Q: What does HISS give for Ti substituting for Hg in Cu2HgSiSe4 (Pmn21) (1 in 4) (remark: doubtful)?
A: The calculated largest energy gap near the Fermi level is 1.548 eV.

Task: estimate the r2SCAN+SOC result for the (001) surface plane of Pd₁₂W (Im-3, No. 204) (3.7 Å film).
Answer: calculated energy gap 0.0 eV

Q: What does DFT-HSE06 give for a neutral Cs vacancy (next to 6 H) in Cs₃FH₂ (P-3m1, No. 164) (24-atom cell)?
A: The calculated largest energy gap near the Fermi level is 3.626 eV, the calculated HOMO-LUMO gap is 0.000 eV, the net μ_spin per cell is 1 μ_B and the largest local spin magnetic moment μ_spin is 0.065 μ_B.

Task: estimate the DFT (LDA) result for a neutral In vacancy (site 1 of 2) in AlIn₂N₄Sc (P2/m, No. 10) (32-atom cell) (remark: doubtful: the moment doesn't fit the electron count, so bands are partly filled on this k-mesh).
Answer: net μ_spin per cell 0.722 μ_B and largest local spin magnetic moment μ_spin 0.131 μ_B